Simulation summary

Crystal	Space group	System	Theory	Remark	Result
cubic Ru	Fm-3m, #225	one-dimensional strain normal to (100), laterally clamped	r2SCAN	run without spin, though a magnetic state lies lower at the highest stress	deformation energy ΔE at 1.2% strain in tension 2.8 meV atom⁻¹; deformation energy ΔE at 3% strain in tension 17.5 meV atom⁻¹; deformation energy ΔE at 6% strain in tension 66.8 meV atom⁻¹
cubic RhSi	P213, #198	B20 structure, relaxed tension in the [111] direction	r2SCAN	-	deformation energy ΔE at 15% strain in tension 152.8 meV atom⁻¹; deformation energy ΔE at 17.5% strain in tension 188.3 meV atom⁻¹; deformation energy ΔE at 20% strain in tension 223.7 meV atom⁻¹; deformation energy ΔE at 22.5% strain in tension 258.6 meV atom⁻¹; deformation energy ΔE at 25% strain in tension 292.5 meV atom⁻¹
cubic CoFe	Pm-3m, #221	[111] tensile deformation with full transverse and shear relaxation	PBEsol	past the first instability in PBEsol	deformation energy ΔE at 35% strain in tension 543.1 meV atom⁻¹
TaSi2	P6222	C40 structure, in shear on (11-20) along [0001], other stresses relaxed	r2SCAN	-	elastic strain energy per atom at a shear strain of 19.2% 226.5 meV atom⁻¹; elastic strain energy per atom at a shear strain of 20.2% 244.8 meV atom⁻¹; elastic strain energy per atom at a shear strain of 20.6% 254.3 meV atom⁻¹; elastic strain energy per atom at a shear strain of 21% 262.1 meV atom⁻¹; elastic strain energy per atom at a shear strain of 21.4% 270.7 meV atom⁻¹; elastic strain energy per atom at a shear strain of 21.9% 278.1 meV atom⁻¹
TiN	Fm-3m, #225	ordered alloy formed by replacing 1 out of every 8 Ti atoms with Fe, neutral Ti7FeN8 cell of symmetry Fm-3m, in tension along [100], other stresses relaxed	r2SCAN	-	deformation energy ΔE at 15% strain in tension 191.0 meV atom⁻¹; deformation energy ΔE at 17.5% strain in tension 236.4 meV atom⁻¹; deformation energy ΔE at 20% strain in tension 280.6 meV atom⁻¹
Ge	Fd-3m, #227	ordered alloy formed by replacing 1 out of every 16 Ge atoms with Si, charge-neutral Ge15Si cell with F-43m symmetry, sheared on the (111) plane in the [11-2] direction, remaining stresses relaxed to zero	r2SCAN	-	elastic strain energy per atom at a shear strain of 21% 114.6 meV atom⁻¹; elastic strain energy per atom at a shear strain of 24.5% 146.6 meV atom⁻¹; elastic strain energy per atom at a shear strain of 28% 179.2 meV atom⁻¹; elastic strain energy per atom at a shear strain of 31.5% 211.9 meV atom⁻¹; elastic strain energy per atom at a shear strain of 35% 244.3 meV atom⁻¹
NbAl3	I4/mmm	D022 structure, in tension along [101], other stresses relaxed	r2SCAN	-	deformation energy ΔE at 15% strain in tension 203.4 meV atom⁻¹; deformation energy ΔE at 17.5% strain in tension 256.7 meV atom⁻¹; deformation energy ΔE at 20% strain in tension 309.0 meV atom⁻¹
orthorhombic Ni2Si	Pnma, #62	Co2Si-type, b < a < c, (010)[100] shear, all other stress components relaxed	r2SCAN	-	elastic strain energy per atom at a shear strain of 1.4% 0.5 meV atom⁻¹; elastic strain energy per atom at a shear strain of 3.5% 3.4 meV atom⁻¹; elastic strain energy per atom at a shear strain of 7% 12.9 meV atom⁻¹; elastic strain energy per atom at a shear strain of 10.5% 26.8 meV atom⁻¹; elastic strain energy per atom at a shear strain of 11.4% 30.5 meV atom⁻¹; elastic strain energy per atom at a shear strain of 12.2% 34.3 meV atom⁻¹
tetragonal Sn	I41/amd, #141	tI4 β-Sn-type structure, tension along [100] under uniaxial stress	r2SCAN	-	deformation energy ΔE at 1% strain in tension 0.5 meV atom⁻¹; deformation energy ΔE at 2.5% strain in tension 3.0 meV atom⁻¹; deformation energy ΔE at 3.8% strain in tension 6.8 meV atom⁻¹; deformation energy ΔE at 4.4% strain in tension 9.3 meV atom⁻¹; deformation energy ΔE at 4.7% strain in tension 10.6 meV atom⁻¹
hexagonal CdS	P63mc, #186	wurtzite, uniaxial tension along [10-10], all other stress components relaxed	r2SCAN	-	deformation energy ΔE at 1% strain in tension 0.4 meV atom⁻¹; deformation energy ΔE at 2.5% strain in tension 2.5 meV atom⁻¹; deformation energy ΔE at 5% strain in tension 9.9 meV atom⁻¹; deformation energy ΔE at 7.5% strain in tension 22.4 meV atom⁻¹; deformation energy ΔE at 10% strain in tension 39.8 meV atom⁻¹; deformation energy ΔE at 12.5% strain in tension 61.8 meV atom⁻¹
tetragonal IrO2	P42/mnm, #136	rutile-type, (001)[010] shear, all other stress components relaxed	r2SCAN	run without spin, though a magnetic state lies lower at the highest stress	elastic strain energy per atom at a shear strain of 1.4% 0.8 meV atom⁻¹; elastic strain energy per atom at a shear strain of 3.5% 4.8 meV atom⁻¹; elastic strain energy per atom at a shear strain of 7% 19.2 meV atom⁻¹; elastic strain energy per atom at a shear strain of 10.5% 43.5 meV atom⁻¹; elastic strain energy per atom at a shear strain of 14% 78.2 meV atom⁻¹; elastic strain energy per atom at a shear strain of 17.5% 123.8 meV atom⁻¹
W	Im-3m	ordered alloy with Ga on 1 of 16 W sites, neutral W15Ga cell of symmetry Pm-3m, in tension along [100], other stresses relaxed	r2SCAN	-	deformation energy ΔE at 1% strain in tension 1.9 meV atom⁻¹; deformation energy ΔE at 2.5% strain in tension 11.3 meV atom⁻¹; deformation energy ΔE at 5% strain in tension 42.2 meV atom⁻¹; deformation energy ΔE at 7.5% strain in tension 87.7 meV atom⁻¹; deformation energy ΔE at 10% strain in tension 141.6 meV atom⁻¹; deformation energy ΔE at 12.5% strain in tension 199.3 meV atom⁻¹
tetragonal SnO2	P42/mnm, #136	rutile type, tensile loading in the [001] direction, transverse and shear stresses relaxed	r2SCAN	past the first instability in r2SCAN	deformation energy ΔE at 22.5% strain in tension 361.5 meV atom⁻¹; deformation energy ΔE at 25% strain in tension 420.2 meV atom⁻¹; deformation energy ΔE at 27.5% strain in tension 479.0 meV atom⁻¹; deformation energy ΔE at 30% strain in tension 537.5 meV atom⁻¹; deformation energy ΔE at 32.5% strain in tension 595.1 meV atom⁻¹; deformation energy ΔE at 35% strain in tension 651.5 meV atom⁻¹
SiO2	P41212	α-cristobalite structure, in shear on (001) along [010], other stresses relaxed	r2SCAN	past the peak, where the crystal may have given way	elastic strain energy per atom at a shear strain of 7% 4.4 meV atom⁻¹
hexagonal Pd2Si	P-62m, #189	Fe2P prototype, [0001] tensile loading, all other stresses zero	r2SCAN	past the first instability in r2SCAN	deformation energy ΔE at 42.5% strain in tension 506.7 meV atom⁻¹; deformation energy ΔE at 45% strain in tension 550.8 meV atom⁻¹; deformation energy ΔE at 47.5% strain in tension 594.3 meV atom⁻¹; deformation energy ΔE at 50% strain in tension 637.0 meV atom⁻¹
AlN	P63mc, #186	ordered alloy formed by replacing 1 out of every 8 N atoms with Bi, B4 parent lattice, cell formula Al8N7Bi, cell symmetry P3m1, total charge 0, shear plane (10-10), shear direction [-12-10], all other stresses zero	r2SCAN	-	elastic strain energy per atom at a shear strain of 15.5% 67.3 meV atom⁻¹; elastic strain energy per atom at a shear strain of 17.5% 80.7 meV atom⁻¹
cubic Ni3Al	Pm-3m, #221	L12, (111)[1-10] shear, remaining stress components relaxed to zero	PBEsol	-	elastic strain energy per atom at a shear strain of 17.5% 46.4 meV atom⁻¹; elastic strain energy per atom at a shear strain of 19.2% 52.7 meV atom⁻¹; elastic strain energy per atom at a shear strain of 21% 58.8 meV atom⁻¹
cubic CuI	F-43m, #216	under (111)[-1-12] shear, all other stress components relaxed	r2SCAN	-	elastic strain energy per atom at a shear strain of 1.4% 0.2 meV atom⁻¹; elastic strain energy per atom at a shear strain of 3.5% 1.2 meV atom⁻¹; elastic strain energy per atom at a shear strain of 7% 5.1 meV atom⁻¹; elastic strain energy per atom at a shear strain of 10.5% 11.8 meV atom⁻¹; elastic strain energy per atom at a shear strain of 14% 21.6 meV atom⁻¹; elastic strain energy per atom at a shear strain of 17.5% 34.7 meV atom⁻¹
Mo	Im-3m	ordered alloy with Cd on 1 of 16 Mo sites, neutral Mo15Cd cell of symmetry Pm-3m, in tension along [100], other stresses relaxed	r2SCAN	-	deformation energy ΔE at 12.5% strain in tension 177.2 meV atom⁻¹; deformation energy ΔE at 13.8% strain in tension 203.5 meV atom⁻¹; deformation energy ΔE at 15% strain in tension 228.9 meV atom⁻¹
cubic MgAl2O4	Fd-3m, #227	spinel structure, uniaxial tension along [111], other stresses relaxed	r2SCAN	-	deformation energy ΔE at 15% strain in tension 214.3 meV atom⁻¹; deformation energy ΔE at 17.5% strain in tension 278.9 meV atom⁻¹; deformation energy ΔE at 20% strain in tension 344.9 meV atom⁻¹; deformation energy ΔE at 22.5% strain in tension 410.4 meV atom⁻¹; deformation energy ΔE at 25% strain in tension 475.6 meV atom⁻¹
Cu	Fm-3m, #225	ordered alloy formed by replacing 1 out of every 16 Cu atoms with Ca, neutral Cu15Ca cell of space group Im-3m, uniaxial tension along [110], other stress components relaxed	r2SCAN	-	deformation energy ΔE at 7.5% strain in tension 12.9 meV atom⁻¹; deformation energy ΔE at 10% strain in tension 17.7 meV atom⁻¹
cubic NiSi2	Fm-3m, #225	CaF2-type, under pure shear stress on (001) along [110]	r2SCAN	-	elastic strain energy per atom at a shear strain of 21% 132.5 meV atom⁻¹; elastic strain energy per atom at a shear strain of 24.5% 175.1 meV atom⁻¹; elastic strain energy per atom at a shear strain of 28% 222.4 meV atom⁻¹
ZnO	P63mc	wurtzite structure, in uniaxial strain normal to (11-20), lateral lattice held	r2SCAN	-	deformation energy ΔE at 1.2% strain in tension 1.2 meV atom⁻¹; deformation energy ΔE at 3% strain in tension 7.2 meV atom⁻¹; deformation energy ΔE at 6% strain in tension 27.3 meV atom⁻¹; deformation energy ΔE at 9% strain in tension 59.3 meV atom⁻¹; deformation energy ΔE at 12% strain in tension 101.4 meV atom⁻¹; deformation energy ΔE at 15% strain in tension 151.9 meV atom⁻¹
cubic AlP	F-43m, #216	[110] tensile deformation with full transverse and shear relaxation	r2SCAN	-	deformation energy ΔE at 1% strain in tension 0.9 meV atom⁻¹; deformation energy ΔE at 2.5% strain in tension 5.3 meV atom⁻¹; deformation energy ΔE at 5% strain in tension 20.3 meV atom⁻¹; deformation energy ΔE at 7.5% strain in tension 43.7 meV atom⁻¹; deformation energy ΔE at 10% strain in tension 74.3 meV atom⁻¹; deformation energy ΔE at 12.5% strain in tension 110.9 meV atom⁻¹